Computed values

When TiTa2NbC4(110) surface [P4mm] (slab thickness = 4.4 Å) is calculated with BEEF-vdW (remark: doubtful: it includes the strain energy of another functional's geometry), the E_surf is 1.8 J/m^2.
We ran DFT-r2SCAN on a neutral missing Cu atom (VCu) (site 2 of 3) in ZrCu3 [C2/m] (36 atoms/cell) and found that its mean outward NN displacement Δr around the defect is -0.087 Å and its maximum atomic displacement in the host lattice is 0.213 Å.
We ran DFT-HSE06 on Ba3SiGe2O9 [R-3m] and found that its E_form is -2.5 eV per atom.
We ran DFT-HSE06 on the (11-20) surface of SrMg2Zn2In2 [R-3m] (6.9 Å film) and found that its calculated Eg is 0.0 eV.
We ran DFT-HSE06 on Cu incorporated on the Zn sublattice (CuZn) (site 1 of 3) in Cd5Zn3Se6Te2 [R3m] (1 of 9 replaced) and found that its calculated highest occupied to lowest unoccupied eigenvalue gap is 0.000 eV.
When the neutral Ar interstitial (Ar_i) in RbHgBiBr6 [P312] (27 atoms per supercell, pure elements as reference) is calculated with PBEsol+D3(BJ) (remark: doubtful: it includes the strain energy of another functional's geometry), the E_form is 0.2 eV.
When Au incorporated on the Hg sublattice (AuHg) (site 2 of 2) in CdHg3Te4 [P-4m2] (1 of 12 replaced) is calculated with PET-OMAD-S+D3(BJ) (machine-learned potential), the energy of substitution is 0.7 eV.
We ran r2SCAN+D3(BJ)-ATM on a neutral missing Sc atom (VSc) (14-fold site) in Sc4CSb2 [I4/mmm] (35 atoms per supercell, pure elements as reference) and found that its E_form is 1.9 eV.
When WCo [R-3m] is calculated with CHGNet 0.3.0 (machine-learned potential), the mean atomic volume is 14 Å³/atom.
When the neutral Mg self-interstitial (Mg_i) in MgIn2Se4 [Fd-3m] (28 atoms/cell) is calculated with DFT-HSE06, the calculated largest eigenvalue gap in the neighborhood of the Fermi level is 0.887 eV and the calculated highest occupied to lowest unoccupied eigenvalue gap is 0.000 eV.
We ran DFT (LDA) on Ge incorporated on the Ga sublattice (GeGa) (8-fold site) in MgCo4Ga3 [R-3m] (1 of 12 replaced) and found that its density of states within about 0.4 eV of the Fermi energy is 0.528 states/eV per atom.
When a neutral missing Pt atom (VPt) (11-fold site) in Pt5SiBi [P4/mmm] (28 atoms/cell) is calculated with DFT-HSE06, the density of states within about 0.4 eV of the Fermi energy is 0.338 states/eV per atom.
We ran DFT-HSE06 on the (100) surface of Na4LiI5 [Immm] (8.9 Å film) and found that its calculated Eg is 4.3 eV.
We ran DFT-PBEsol on a (11-20) film of LaCrAs2 (about 8 Å thick (on the ordered crystal's own axes), with Sm for the outermost La) and found that its average nearest-neighbor distance ⟨dNN⟩ is 2.582 Å, its thickness between the outermost atoms is 6.078 Å and its substituent–host nearest-neighbor distance in the film is 2.924 Å.
We ran DD-RSH-CAM on a neutral S vacancy (6-fold site) in Bi2S3 [P-1] (30-atom cell) and found that its calculated largest eigenvalue gap in the neighborhood of the Fermi level is 0.225 eV and its calculated highest occupied to lowest unoccupied eigenvalue gap is 0.225 eV. In experiments on undoped Bi2S3 (Pnma), the band gap is 1.3 eV (direct).
When Mg6CdZnS8 [P4/mmm] is calculated with DD-PBE0, the calculated largest eigenvalue gap in the neighborhood of the Fermi level is 1.407 eV and the calculated highest occupied to lowest unoccupied eigenvalue gap is 1.407 eV.